Simulation summary

Formula  System  Method  Remark  Ec,int from the path's maximum slope, forward direction [MV/cm]  Ec,int from the path's maximum slope, backward direction [MV/cm]
polar orthorhombic ZrO2 (space group Pca2_1) with 12.5% of the cations replaced by Lu and 12.5% by Nb  no applied stress, one quasirandom Zr24Lu4Nb4O64 supercell, single-domain homogeneous reversal by way of the T phase (P4_2/nmc)  r²SCAN  the same calculation in r2SCAN+rVV10 missed its lab check; real films switch at far lower fields  7.1  8.5
Sc-doped wurtzite GaN with Sc on 25% of cation sites  (0001) film, 0% biaxial strain, Ga36Sc12N48 SQS cell, homogeneous polarization switching via the h-BN-like structure  PBEsol  the same calculation in r2SCAN+rVV10 missed its lab check; real films switch at far lower fields  28.3  28.4
B-doped wurtzite AlN (8.33% of cations replaced), dopants in full columns along [0001]  zero stress, Al44B4N48 supercell, homogeneous polarization switching via the layered hexagonal phase  r²SCAN  the same calculation in r2SCAN+rVV10 missed its lab check; real films switch at far lower fields  37.6  37.6
B-doped wurtzite GaN with B on 2.08% of cation sites  σ = 0, Ga47BN48 SQS (one configuration), homogeneous P reversal, wurtzite → h-BN-like → inverted wurtzite  LDA  the same calculation in r2SCAN+rVV10 missed its lab check; real films switch at far lower fields  38.5  38.5
HfO2 in space group Pca2₁ (No. 29)  (011) thin film, +1% biaxial misfit strain, collective polarization reversal passing through the tetragonal structure  PBEsol  the same calculation in r2SCAN+rVV10 missed its lab check; the tetragonal structure is no minimum here, so the path may pass by others; real films switch at far lower fields  17.3  17.3
titanium-doped ZrO2 in the polar Pca2_1 phase, Ti on 6.25% of cation sites  zero pressure, single Zr30Ti2O64 SQS realization, uniform (no nucleation or domain walls) switching via Pbcm with through-plane O displacement past the cations  r2SCAN+rVV10  this method missed its lab check; real films switch at far lower fields  12.6  12.6
tin-doped Hf0.5Zr0.5O2 in the polar Pca2_1 phase, Sn on 6.25% of cation sites  zero pressure, single Hf15Zr15Sn2O64 SQS realization, uniform (no nucleation or domain walls) switching via Pbcm with through-plane O displacement past the cations  r²SCAN  the same calculation in r2SCAN+rVV10 missed its lab check; real films switch at far lower fields  15.9  16.0
Sc-doped wurtzite GaN with Sc on 50% of cation sites  (0001) film, -3% biaxial strain, Ga24Sc24N48 SQS cell, homogeneous polarization switching via the h-BN-like structure  r2SCAN+rVV10  this method missed its lab check; real films switch at far lower fields  26.9  26.4